DFT results

crystal & case & functional & remark & strongest-binding-site segregation energy, relative to the most stable site in bulk Ru (negative if bound) [eV] \\
\hline
Ag-decorated (10-11)[1-210] symmetric tilt grain boundary in hcp Ru & 1.52 at/nm² of solute & GGA-PBEsol & the same calculation in r2SCAN missed its lab check & -0.29 \\